Crystal; Case; Functional; Remark; Initial-state O 1s binding-energy shift (relative to its element's mean in the defect-free film) [eV]; Initial-state O 1s binding-energy shift (relative to the same atom without the defect) [eV]
a-GaZnO (Ga:Zn = 5:1); "O atom (bonded to 2 Ga and 1 Zn; 3.76 Å from the defect) at an O vacancy holding two H (charge +2; as one H on metal and a hydroxyl; the missing O was bonded to 3 Ga; nearest metals Ga at 1.8 Å, Ga at 2.0 Å, Ga at 2.2 Å, Ga at 3.1 Å and Zn at 3.6 Å)"; r²SCAN; "not checked against measurements; a learned potential made the glass; without the cell's charged background, about 0.2 eV higher per unit of positive charge; with the core hole its sign may differ"; -0.35; -0.08
amorphous InGaZnO_x (In/Ga/Zn molar ratio 4/1/1); "O atom (of a hydroxyl; neighbours Zn at 1.98 Å (which has 4 O), In at 2.17 Å (6 O); H at 0.968 Å; 0.97 Å from the defect) at interstitial H (charge -1; as a hydroxyl; nearest metals Zn at 2.4 Å, In at 2.7 Å, In at 3.1 Å, Ga at 3.1 Å and Ga at 3.2 Å)"; r²SCAN; "not checked against measurements; a learned potential made the glass; it may ionize in a larger cell; metals trap two of the electrons, and in HSE06 such forms are almost never as stable as charge +1; includes a lasting rearrangement of the glass; without the cell's charged background, about 0.2 eV higher per unit of positive charge; with the core hole its sign may differ"; 0.21; 0.95
amorphous Ga2O3 (a-Ga2O3); "O atom (bonded to 3 Ga; 1.94 Å from the defect) at interstitial H (charge +1; as a hydroxyl; nearest metals Ga at 2.5 Å, Ga at 2.5 Å, Ga at 2.8 Å, Ga at 2.9 Å and Ga at 3.2 Å)"; r²SCAN; "not checked against measurements; a learned potential made the glass; includes a lasting rearrangement of the glass; without the cell's charged background, about 0.2 eV higher per unit of positive charge; with the core hole its sign may differ"; 0.86; 0.27
a-GaZnO (Ga:Zn = 2:1); "O atom (bonded to 2 Ga and 1 Zn; 1.97 Å from the defect) at interstitial H (charge +1; as a hydroxyl; nearest metals Ga at 2.4 Å, Zn at 2.4 Å, Ga at 2.6 Å, Ga at 3.1 Å and Ga at 3.3 Å)"; r²SCAN; "not checked against measurements; a learned potential made the glass; without the cell's charged background, about 0.2 eV higher per unit of positive charge; with the core hole its sign may differ"; 0.50; 0.25
a-GaZnO (Ga:Zn = 1:1); "O atom (of a hydroxyl; neighbours Ga at 1.88 Å (which has 4 O), Zn at 1.94 Å (4 O); H at 0.981 Å; 0.98 Å from the defect) at interstitial H (charge +1; as a hydroxyl; nearest metals Zn at 2.3 Å, Zn at 2.3 Å, Ga at 2.4 Å, Zn at 2.5 Å and Ga at 3.0 Å)"; r²SCAN; "not checked against measurements; a learned potential made the glass; without the cell's charged background, about 0.2 eV higher per unit of positive charge; with the core hole its sign may differ"; 0.97; 1.30
a-InGaO (In:Ga = 2:1); "O atom (bonded to 3 In and 1 Ga; 3.70 Å from the defect) at interstitial H (charge -1; as a hydroxyl; nearest metals In at 2.6 Å, In at 2.6 Å, In at 2.6 Å, Ga at 2.8 Å and In at 2.9 Å)"; r²SCAN; "not checked against measurements; a learned potential made the glass; it may ionize in a larger cell; metals trap two of the electrons, and in HSE06 such forms are almost never as stable as charge +1; without the cell's charged background, about 0.2 eV higher per unit of positive charge; with the core hole its sign may differ"; 0.07; -0.31